Calculated properties

[PET-MAD-S 1.6+D3(BJ) (machine-learned potential)] BiSb5SeTe8 (Cm, No. 8), freestanding sheet, number of layers: 1: ΔE_f = -0.12 eV atom⁻¹
[GGA-PBEsol] Ni5PdSe2Te6 (R3m, No. 160): ΔE_f = -0.26 eV atom⁻¹
[HSE] Zn7S2Te5 (R3m): ΔE_f = -0.66 eV atom⁻¹
[GGA-PBEsol] Co-Sn compound Co2Sn3 (P6_3/mmc, No. 194): ΔE_f = -0.08 eV atom⁻¹
[LDA] AsLa2Se (P4/mmm, No. 123) (remark: doubtful: it includes the strain energy of another functional's geometry): ΔE_f = -1.82 eV atom⁻¹
[optB86b-vdW] TiPdNiAu (I-4m2) (remark: doubtful: it includes the strain energy of another functional's geometry): ΔE_f = -0.48 eV atom⁻¹
[GGA-PBEsol] iron cobalt germanide (Fe2Co2Ge) (R-3m, No. 166): ΔE_f = -0.14 eV atom⁻¹
[GGA-PBEsol] manganese iron cobalt germanide (Mn6Fe4CoGe) (Amm2, No. 38): ΔE_f = 0.03 eV atom⁻¹
[PET-MAD-S 1.6 (machine-learned potential)] tin lead cadmium sulfide (Sn2PbCdS4) (P4/mmm, No. 123): ΔE_f = -0.54 eV atom⁻¹
[r2SCAN+D3(BJ)] La4SiGeBr4 (P2/m): ΔE_f = -1.82 eV atom⁻¹
[GGA-PBEsol] Ag-In compound Ag4In (I4/m, No. 87): ΔE_f = -0.06 eV atom⁻¹
[BEEF-vdW] barium magnesium fluoride (Cmc2_1, No. 36) (remark: doubtful: it includes the strain energy of another functional's geometry): ΔE_f = -3.88 eV atom⁻¹
[r²SCAN] Mg-La-Y compound Mg5LaY2 (I4/mmm, No. 139): ΔE_f = -0.12 eV atom⁻¹
[HSE] tin zirconium fluoride (Sn2ZrF8) (C2/m, No. 12), freestanding sheet, number of layers: 1 (remark: doubtful: it includes the strain energy of another functional's geometry): ΔE_f = -3.03 eV atom⁻¹
[SevenNet-l3i5 (machine-learned potential)] STe3Ti2 (Pm, No. 6) (remark: doubtful: it includes the strain energy of another functional's geometry): ΔE_f = -0.87 eV atom⁻¹
[OFR2] LaYAgAl (F-43m) (remark: doubtful: it includes the strain energy of another functional's geometry): ΔE_f = -0.32 eV atom⁻¹
[r2SCAN+SOC] V-Pt compound VPt4 (I4/m, No. 87) (remark: doubtful: it includes the strain energy of another functional's geometry): ΔE_f = -0.38 eV atom⁻¹
[HSE] Hf-Nb-Pd-Al compound HfNb5Pd4Al6 (Amm2, No. 38): ΔE_f = -0.39 eV atom⁻¹
[GGA-PBEsol] C2OTi6 (P4_2/mnm, No. 136): ΔE_f = -1.16 eV atom⁻¹
[SevenNet-0 (machine-learned potential)] Ni4Cu3Al (I4/mmm): ΔE_f = -0.19 eV atom⁻¹
[GGA-PBEsol] cesium potassium sulfide (Cs5KS6) (Amm2, No. 38): ΔE_f = -0.98 eV atom⁻¹
[LDA] AsIn6P5 (P31m, No. 157) (remark: doubtful: it includes the strain energy of another functional's geometry): ΔE_f = -0.20 eV atom⁻¹
[rev-vdW-DF2] SnTaVS6 (Cm), sheet, 1 layer: ΔE_f = -0.79 eV atom⁻¹
[GGA-PBEsol] Hf-Pd-Ag-In compound HfPdAgIn (F-43m, No. 216): ΔE_f = -0.42 eV atom⁻¹
[r²SCAN] FHfS2Tl (P2_1/m, No. 11): ΔE_f = -2.00 eV atom⁻¹
[LDA] Sc3SiC (Pm-3m): ΔE_f = -0.78 eV atom⁻¹
[HSE] Tl4Cr2F2I5Cl (C2/m) (remark: doubtful: it includes the strain energy of another functional's geometry): ΔE_f = -1.24 eV atom⁻¹
[PET-OMAD-S (machine-learned potential)] Ti4VGe3 (I4/mcm): ΔE_f = -0.71 eV atom⁻¹
[r²SCAN] MgFe2 (P63/mmc): ΔE_f = 0.15 eV atom⁻¹
[SevenNet-0 (machine-learned potential)] Al2Li4S7SeTl2 (P1, No. 1): ΔE_f = -0.94 eV atom⁻¹
[LDA] ISi2Te2 (P-1, No. 2), freestanding sheet, number of layers: 1 (remark: doubtful: it includes the strain energy of another functional's geometry): ΔE_f = -0.11 eV atom⁻¹
[r2SCAN+SOC] Nb-Mo-Ga compound Nb2MoGa2 (P4/mbm, No. 127) (remark: doubtful: it includes the strain energy of another functional's geometry): ΔE_f = -0.34 eV atom⁻¹